Computed values

compound, symmetry, case, method, E_surf [J m⁻²]
RuSn4, Ccce, "(110) surface, slab thickness = 5.5 Å", DFT-PBEsol, 0.64